DFT results

r2SCAN+SOC predicts that Pb substituting for Ga in Cr6GaGe (space group Pm-3) (1 in 4) has a density of states within about 0.4 eV of the Fermi level of 0.730 states/eV per atom.

DFT-PBEsol predicts that a ruthenium-for-tantalum substitution in Ta<sub>4</sub>CuTe<sub>4</sub>Se<sub>4</sub> (space group I-4m2) (1 in 8) has a density of states within about 0.4 eV of the Fermi level of 0.532 states/eV per atom.

DFT-r2SCAN gives a neutral Hf-on-Ti antisite (site 1 of 4) in HfTi9Ge6 (space group P312) (32-atom cell) a density of states within about 0.4 eV of the Fermi level of 0.661 states/eV per atom.

DFT-HSE06 predicts that neutral yttrium on the barium site in Ba<sub>2</sub>YHfO<sub>6</sub> (space group Fm-3m) (40-atom cell) has a density of states within about 0.4 eV of the Fermi level of 0.492 states/eV per atom.